Crystal & Case & Theory & Remark & Transition-state Hirshfeld charge of the reacting hydrogen atom [e] \\
\hline
amorphous Si2N2O surface with 1.7 NH2/nm², 3.4 OH/nm² and 3.4 NH/nm² & etch step (*NH)2(*O)SiF + H2O(g) → (*NH)2SiF(OH) + *OH (H2O breaking the Si-O back bond), site: Si, initial bonds (Å): F 1.59, O 1.64, N 1.69, N 1.71, bond broken: 1.64 Å, cell area: 1.18 nm² & r2SCAN+rVV10 & one patch of a glass that a learned potential made; one site of one small amorphous model; the surface is metastable, as it has a lower form & 0.11 \\